Computed values

With r²SCAN, we obtain for Nb4VN5 in C2/m (remark: not the ground state) a magnetic moment of 0.16 μB/atom.
Calculations on In2Mn2N3Cl3 in P-6m2 with PBE+U yield a magnetic moment of 0.74 μB/atom.
Calculations on ZnMn2Te3 in P-3m1 (-0.5% strain applied along the [0001] axis) with DFT-LDA yield a magnetic moment of 1.23 μB/atom.
With r²SCAN, we obtain for TlInCo4 in P-6m2 (under an applied pressure of 2 GPa) a magnetic moment of 1.03 μB/atom.
Calculations on SnCoN2 in P3m1 with GGA-PBE yield a magnetic moment of 0.46 μB/atom.
With DFT-LDA, we obtain for SbVSe4 in P-6m2 ((11-20) biaxial strain, ε = +2%) a magnetic moment of 0.15 μB/atom.
With GGA-PBE, we obtain for Fe3TiO6 in R3 a magnetic moment of 0.40 μB/atom.
Calculations on MoWV2S8 in P-6m2 with PBE+D3(BJ) yield a magnetic moment of 0.13 μB/atom.